When neutral antisite Mo on the Y sublattice (site 1 of 2) in MoO$_8$SiY$_2$ in C2 (24-atom simulation cell) is calculated with PBEsol+SOC, the total spin magnetic moment of the cell is 2.99 μ_B, the highest spin moment of any atom is 2.109 μ_B and the magnitude of the largest atomic orbital magnetic moment is 0.085 μ_B.

We ran PBEsol on a neutral Bi interstitial in AuBiO$_6$Sr$_2$ in C2/m (50-atom simulation cell) and found that its total spin magnetic moment of the cell is 1 μ_B and its highest spin moment of any atom is 0.140 μ_B.

We ran PBEsol on a neutral Ga vacancy (site 6 of 7) in As$_2$Ga$_7$P$_2$Sb$_3$ in Cm (42-atom simulation cell) (remark: doubtful: the moment doesn't fit the electron count, so bands are partly filled on this k-mesh) and found that its total spin magnetic moment of the cell is 0.519 μ_B and its highest spin moment of any atom is 0.064 μ_B.

We ran vdW-DF-cx on O-site N (2-fold site) in lithium potassium sulfate in P6$_3$ (1-in-24 replacement) and found that its total spin magnetic moment of the cell is 1 μ_B and its highest spin moment of any atom is 0.693 μ_B.

When a neutral N vacancy (site 2 of 6) in GaAl5N6 in Amm2 (48-atom cell) is calculated with SCAN+rVV10, the total spin magnetic moment of the cell is 0.999 μ_B and the highest spin moment of any atom is 0.073 μ_B.

When Mn-site Ni in θ-manganese mononitride (1-in-16 replacement) is calculated with HSE06 (remark: doubtful), the total spin magnetic moment of the cell is 2.671 μ_B.

When a neutral Ti interstitial in S$_8$Sn$_3$Ti in R$\bar{3}$m (24-atom simulation cell) is calculated with LDA (remark: doubtful), the total spin magnetic moment of the cell is 0.000 μ_B and the highest spin moment of any atom is 0.000 μ_B.

When Ni substituting for Co in Ru5Co in P-3m1 (16.7% Ni) is calculated with PBEsol (remark: doubtful), the total spin magnetic moment of the cell is 5.439 μ_B.

When H substituting for O (1-fold site) in α-V2O5 in Pmmn (10% H) is calculated with r2SCAN, the total spin magnetic moment of the cell is 1 μ_B and the highest spin moment of any atom is 0.448 μ_B.

When Bi substituting for Te in K2SnSeTe in P21/m (25% Bi) is calculated with PBEsol+D3 (remark: doubtful: the moment doesn't fit the electron count, so bands are partly filled on this k-mesh), the total spin magnetic moment of the cell is 0.512 μ_B and the highest spin moment of any atom is 0.115 μ_B.

We ran r2SCAN on Al-site Ge in AlF$_6$Fr$_2$Tl in Fm$\bar{3}$m (14.3% Ge substitution) and found that its total spin magnetic moment of the cell is 1 μ_B and its highest spin moment of any atom is 0.285 μ_B.

We ran PBEsol on neutral antisite Zn on the Fe sublattice in FeY$_4$Zn$_3$ in P4/mmm (32-atom simulation cell) (remark: doubtful) and found that its total spin magnetic moment of the cell is 2.167 μ_B.